First-principles data

formula & symmetry & functional & remark & orientationally averaged effective hole mass (harmonic average) [m0] \\
\hline
SrCaAlNbO6 & F-43m & GGA-PBEsol & doubtful & 1.133 \\